DFT-r2SCAN run on interstitial O₂ in low-density a-InGaZnO₄ (4.75 g/cm³), charge -1, as a superoxide ion, with O bonded to In at 2.37 Å, and O bonded to Zn at 1.98 Å (remark: a learned potential made the glass; in a larger cell the conduction band may take its electrons) finished: distance between the two bonded oxygen atoms = 1.329 Å, highest harmonic vibrational frequency of the defect atoms (host fixed) = 1177 cm⁻¹, mean Bader charge on those oxygen atoms = -0.37 e